Simulation summary

HfZrTi2S8 in P3m1 by r2SCAN+D3(BJ) (remark: without LO-TO splitting) → highest zone-center phonon 378 cm-1
As2S2Se in R-3m by rev-vdW-DF2 (remark: without LO-TO splitting) → highest zone-center phonon 319 cm-1
Pt$_4$Ta in No. 87 by DFT (PBEsol) (remark: without LO-TO splitting) → highest zone-center phonon 157 cm-1
AlGa3P4 in P3m1, +1.8% shear strain between [0001] and [1-100] by r2SCAN meta-GGA (remark: without LO-TO splitting) → highest zone-center phonon 451 cm-1